r2SCAN meta-GGA predicts that a C substitutional on N (next to 3 Mg, 2 Ta and 1 Ti) in Mg4Ta3TiN8 in R-3m, No. 166 (site fraction 1/16) has a DOS near E_F (about ±0.4 eV) of 0.256 states/eV per atom.

HSE06 hybrid DFT gives BaRa3Te4 in Pm-3m, No. 221 a theoretical electronic band gap of 2.51 eV.

DFT (PBEsol) predicts that the TiCoGe2(100) surface in P4/nmm, No. 129 (d_slab = 3.7 Å) has a surface energy per unit area of 1.51 J/m2.

DFT (PBEsol) gives Sc3Al3N2O6 in C2/m, No. 12 a theoretical maximum gap around the Fermi energy of 2.874 eV and a theoretical E_gap (HOMO-LUMO) of 2.874 eV.

HISS predicts that YFeF6 in C2/m, No. 12 (remark: doubtful) has a directionally averaged hole effective mass (harmonic mean) of 3.355 m0.

BEEF-vdW gives a Ge substitutional on Al (9-fold site) in La3NiAl5 in P31m, No. 157 (site fraction 1/15) a DOS near E_F (about ±0.4 eV) of 0.678 states/eV per atom.

optB86b-vdW predicts that a neutral Xe interstitial in Ru2Cl5I in Amm2 (32-atom cell, from the pure elements) (remark: doubtful: it includes the strain energy of another functional's geometry) has an E_f of 2.59 eV.

PBEsol+D3 predicts that a P substitutional on Te in InBiTe in Pnma, No. 62 (site fraction 1/8) has a theoretical maximum gap around the Fermi energy of 0.441 eV and a theoretical E_gap (HOMO-LUMO) of 0.000 eV.

HSE06 hybrid DFT gives a sheet of CoAlCl6 in C2 (2 layers) an ionization potential of 8.54 eV.

MS0 gives a neutral Ba vacancy in BaInTaO5 in C2/c (32-atom cell, from the pure elements) (remark: doubtful: it includes the strain energy of another functional's geometry) an E_f of 9.26 eV.

r2SCAN meta-GGA predicts that the scheelite-type CsTcO4(001) surface (d_slab = 10.4 Å) has a CBM depth below vacuum of 3.66 eV.

HSE06 hybrid DFT gives the (100) surface of BaAuIn2Ge in I4mm (4.7 Å film) a theoretical electronic band gap of 0.00 eV.